First-principles data

Formula & Case & Functional & Remark & Result \\
\hline
S at the coincidence interface of Mo(110) with N-terminated wurtzite AlN(000-1) & one solute atom per 0.84 nm², matched at 6:5 surface cells, rotated by 19.5°, AlN strained by 1.4% and -0.6% & r2SCAN & not checked against measurements; an idealized interface, with no sites tried inside the AlN & free-surface segregation energy in molybdenum, solute on the Mo fracture surface, referenced to a bulk substitutional site (negative if bound) -4.67 eV \\
interfacial Nb in the Mo(110)/Si$_3$N$_4$(0001) coincidence interface (beta polymorph of Si$_3$N$_4$) & one solute atom per 1.05 nm², matched at 15:2 surface cells, rotated by 19.5°, Si3N4 strained by 3.6% and 1.5% & r2SCAN & not checked against measurements; an idealized interface, with no sites tried inside the Si3N4; the fracture surfaces are metastable; the parted face has a broken bond, near which the guest sits; includes a transfer of charge that parted faces wouldn't have & surface segregation energy, substitutional solute in bulk Mo to the Si$_3$N$_4$ fracture surface, negative if bound -1.46 eV \\